Calculated properties

Formula & Space group & System & Method & Remark & P$_{min}$ (q = 0), lowest principal value of the elastic dipole tensor P$_{ij}$ (P > 0 for expansion) [eV] & Second-largest principal component of the elastic dipole tensor for charge state 0 (positive if the defect expands the lattice) [eV] & P$_1$ in the 0 charge state (elastic dipole principal values ordered P$_1$ ≥ P$_2$ ≥ P$_3$, positive for dilatation of the crystal) [eV] \\
\hline
wurtzite GaN & P63mc & Be on Ga's site next to Mn on Ga's site, in its lowest form at each charge & HSE06 & not checked against measurements & -12.4 & -10.1 & -5.7 \\